Calculated properties

1. Heusler FeCo2In (space group Fm-3m), (110) surface, 8.3 Å film: PW91 (remark: doubtful: it includes the strain energy of another functional's geometry) γ_surf 1.59 J/m²